Q: What does r²SCAN give for orthorhombic Ti3N in Cmmm, #65?
A: The density of states N(E) averaged over approximately E_F ± 0.2 eV is 0.566 states/eV per atom, the mean Fermi speed is 3.059 10⁵ m/s, the polarization-averaged intraband plasma energy is 3.573 eV and the orientation-averaged ρλ product is 14.48 10⁻¹⁶ Ω m².

Q: What does LAK give for trigonal Hf2C in P-3m1, #164 (lattice fixed to that of Ta2C)?
A: The density of states N(E) averaged over approximately E_F ± 0.2 eV is 0.463 states/eV per atom and the mean Fermi speed is 4.058 10⁵ m/s.

Task: estimate the r²SCAN result for tetragonal CoNiSn4 in P4/mmm, #123.
Answer: density of states N(E) averaged over approximately E_F ± 0.2 eV 0.328 states/eV per atom, polarization-averaged intraband plasma energy 5.020 eV, intraband plasma frequency ω_p (E ∥ ab) 5.116 eV, c-axis unscreened plasma energy 4.821 eV, orientation-averaged ρλ product 17.36 10⁻¹⁶ Ω m² and (ρλ)_ab 16.83 10⁻¹⁶ Ω m²

Q: What does HISS+SOC give for hexagonal Ca2PtAuP2 in P-6m2, #187 ((001) plane strained biaxially by +1.5%)?
A: The density of states N(E) averaged over approximately E_F ± 0.2 eV is 0.154 states/eV per atom, the strain energy E_s is 3.959 meV atom⁻¹ and the mean in-plane stress σ_∥ (positive = tensile) is 2.116 GPa.

Q: What does AM05 give for ZrIrCu in Cmcm?
A: The density of states N(E) averaged over approximately E_F ± 0.2 eV is 0.576 states/eV per atom.

Q: What does PBEsol+D3(BJ) give for trigonal Sn3Ge4C in P3m1, #156 (+1% uniaxial deformation along [0001]) (remark: doubtful)?
A: The density of states N(E) averaged over approximately E_F ± 0.2 eV is 0.126 states/eV per atom.

Q: What does optB86b-vdW give for trigonal CaYNi2As2 in P-3m1, #164?
A: The density of states N(E) averaged over approximately E_F ± 0.2 eV is 0.419 states/eV per atom.

Q: What does r²SCAN give for tetragonal HfTiCu in I4mm, #107?
A: The density of states N(E) averaged over approximately E_F ± 0.2 eV is 0.513 states/eV per atom, the mean Fermi speed is 3.380 10⁵ m/s, the polarization-averaged intraband plasma energy is 3.276 eV, the intraband plasma frequency ω_p (E ∥ ab) is 3.556 eV, the c-axis unscreened plasma energy is 2.628 eV and the orientation-averaged ρλ product is 18.74 10⁻¹⁶ Ω m².

Task: estimate the DFT-LDA result for Zr3B4 in Immm.
Answer: density of states N(E) averaged over approximately E_F ± 0.2 eV 0.477 states/eV per atom

Q: What does HISS+SOC give for tetragonal ScZrRu2 in P4/mmm, #123?
A: The density of states N(E) averaged over approximately E_F ± 0.2 eV is 0.296 states/eV per atom and the mean Fermi speed is 8.121 10⁵ m/s.

Q: What does DFT-LDA give for tetragonal TiTaCo2Ge2 in P4mm, #99?
A: The density of states N(E) averaged over approximately E_F ± 0.2 eV is 0.546 states/eV per atom.

Task: estimate the HSE result for monoclinic Ag5Sn in C2, #5 ((100) plane strained biaxially by -2%) (remark: doubtful: this method may have relaxed the cell to another structure than the given one).
Answer: density of states N(E) averaged over approximately E_F ± 0.2 eV 0.218 states/eV per atom, strain energy E_s 5.172 meV atom⁻¹ and mean in-plane stress σ_∥ (positive = tensile) -2.435 GPa

Task: estimate the HSEsol result for orthorhombic LaAg2Pt3 in Cmmm, #65.
Answer: density of states N(E) averaged over approximately E_F ± 0.2 eV 0.303 states/eV per atom

Q: What does r²SCAN give for hexagonal ZrMoN2 in P-6m2, #187?
A: The density of states N(E) averaged over approximately E_F ± 0.2 eV is 0.483 states/eV per atom and the mean Fermi speed is 2.646 10⁵ m/s.

Task: estimate the r²SCAN result for YAu2Si2 in I4/mmm (+2.25% shear strain between [110] and [001]).
Answer: density of states N(E) averaged over approximately E_F ± 0.2 eV 0.224 states/eV per atom, strain energy E_s 1.859 meV atom⁻¹ and shear stress component 1.465 GPa

Task: estimate the r²SCAN result for trigonal Mo2W7 in P-3m1, #164.
Answer: density of states N(E) averaged over approximately E_F ± 0.2 eV 0.438 states/eV per atom

Task: estimate the r²SCAN result for Zr3HfCu2 in P4/mmm.
Answer: density of states N(E) averaged over approximately E_F ± 0.2 eV 1.056 states/eV per atom, polarization-averaged intraband plasma energy 3.442 eV, intraband plasma frequency ω_p (E ∥ ab) 3.619 eV, c-axis unscreened plasma energy 3.057 eV, orientation-averaged ρλ product 13.98 10⁻¹⁶ Ω m² and (ρλ)_ab 11.82 10⁻¹⁶ Ω m²

Q: What does HSE give for rhombohedral CoPdNi2 in R3m, #160 (ε_biax = +2.4% in the (0001) plane, all other strains zero)?
A: The density of states N(E) averaged over approximately E_F ± 0.2 eV is 0.319 states/eV per atom, the spin polarisation of the electronic states near the Fermi level is -23.89 %, the maximum local spin moment is 2.248 Bohr magnetons, the strain energy E_s is 35.40 meV atom⁻¹ and the mean in-plane stress σ_∥ (positive = tensile) is 9.950 GPa.

Q: What does GGA-PBEsol give for rhombohedral Ti2InN in R-3m, #166 (lattice fixed to that of Hf2InN)?
A: The density of states N(E) averaged over approximately E_F ± 0.2 eV is 0.635 states/eV per atom and the mean Fermi speed is 2.796 10⁵ m/s.

Q: What does DFT-LDA give for ScPd in Pm-3m?
A: The density of states N(E) averaged over approximately E_F ± 0.2 eV is 0.685 states/eV per atom and the mean Fermi speed is 6.220 10⁵ m/s.

Task: estimate the DFT-LDA result for Y3AlO in Pm-3m.
Answer: density of states N(E) averaged over approximately E_F ± 0.2 eV 0.522 states/eV per atom

Task: estimate the HSE result for orthorhombic Ba2NiCu in Amm2, #38.
Answer: density of states N(E) averaged over approximately E_F ± 0.2 eV 0.636 states/eV per atom and mean Fermi speed 4.207 10⁵ m/s

Q: What does HSE give for orthorhombic Sc2AgAl in Cmcm, #63?
A: The density of states N(E) averaged over approximately E_F ± 0.2 eV is 0.508 states/eV per atom.

Q: What does r²SCAN give for WPd2 in Immm (on the lattice of NbPd2)?
A: The density of states N(E) averaged over approximately E_F ± 0.2 eV is 0.550 states/eV per atom and the mean Fermi speed is 5.065 10⁵ m/s.